Computed values

oxygen vacancy (V_O) in amorphous InGaZnO4 quenched at 3 K/ps, E_F at the CBM, referenced to ½O2 / DD-PBE0 (remark: a learned potential made the glass; not checked against measurements) / SD of E_form over sites (charge state +2) 0.80 eV